First-principles data

At the DD-PBE0 on HSE06 geometries level, tantalum at an interstitial site in β-Si3N4 (charge state 0, total spin 1/2, approximate point group S6) shows a net spin on all the N atoms of 0.22 electrons, a net spin on all the Si atoms of 0.02 electrons and a net spin on all the Ta atoms of 0.76 electrons. According to r2SCAN on HSE06 geometries, a vacancy on the nitrogen sublattice in Si2N2O (space group Cmc2_1, orthorhombic) (charge state -2, total spin 1/2, approximate point group C1) has a net spin on all the N atoms of 0.21 electrons, a net spin on all the O atoms of 0.11 electrons and a net spin on all the Si atoms of 0.68 electrons.